DFT results

According to r2SCAN, orthorhombic SrCaGa₄O₈ in Imm2 has a B0 of 92 GPa.